DFT results

When the (1 1 0) surface of cubic FeRbCs2F6 (#225) (13.0 Å thick film) is calculated with r2SCAN meta-GGA, the total magnetic moment per atom is 0.50 Bohr magnetons per atom.

We ran r2SCAN meta-GGA on the (001) surface of NaMoF6 (Fm-3m) (12.5 Å film) and found that its total magnetic moment per atom is 0.12 Bohr magnetons per atom.

We ran r2SCAN meta-GGA on the (0 0 1) surface of monoclinic Ru2NaKO6 (#15) (13.7 Å thick film) (remark: not the ground state) and found that its total magnetic moment per atom is 0.20 Bohr magnetons per atom.

We ran r2SCAN meta-GGA on the (10-10) surface of hexagonal Co3FeY2 (#194) (4.4 Å thick film) and found that its total magnetic moment per atom is 1.10 Bohr magnetons per atom.

When the (1 0 1) surface of tetragonal CuPt3Co2 (#123) (10.4 Å thick film) is calculated with HSE06 hybrid DFT, the total magnetic moment per atom is 0.89 Bohr magnetons per atom.

When the (11-20) surface of rhombohedral TlPrTe2 (#166) (4.5 Å thick film) is calculated with r2SCAN+SOC, the total magnetic moment per atom is 0.50 Bohr magnetons per atom.

We ran DFT (PBEsol) on the (11-20) surface of Co2Cu5 (R-3m) (5.0 Å film) and found that its total magnetic moment per atom is 0.50 Bohr magnetons per atom.

When WIr3Co2 (C2/m) is calculated with r2SCAN meta-GGA, the total magnetic moment per atom is 0.62 Bohr magnetons per atom.

When the (0 0 1) surface of monoclinic AgPd6Fe2 (#12) (7.6 Å thick film) is calculated with HSE06 hybrid DFT, the total magnetic moment per atom is 0.97 Bohr magnetons per atom.

We ran HSE06 hybrid DFT on monoclinic CoBaSe2O8 (#12) and found that its total magnetic moment per atom is 0.25 Bohr magnetons per atom.

We ran r2SCAN meta-GGA on tetragonal BiFeO4 (#109) and found that its total magnetic moment per atom is 0.52 Bohr magnetons per atom.

We ran HSE06 hybrid DFT on rhombohedral NiPd5 (#155) and found that its total magnetic moment per atom is 0.45 Bohr magnetons per atom.

We ran r2SCAN+D3(BJ) on the (10-11) surface of corundum-type V2O3 (R-3c) (4.0 Å film) and found that its total magnetic moment per atom is 0.40 Bohr magnetons per atom.

When monoclinic IrCaO4 (#14) is calculated with DFT (PBEsol), the total magnetic moment per atom is 0.12 Bohr magnetons per atom.

When Ti4Fe4CoIr3In4 (P-43m) is calculated with OFR2, the total magnetic moment per atom is 0.28 Bohr magnetons per atom.

We ran DFT-LDA on the (1 0 0) surface of tetragonal FeSb2O6 (#136) (7.0 Å thick film) and found that its total magnetic moment per atom is 0.47 Bohr magnetons per atom.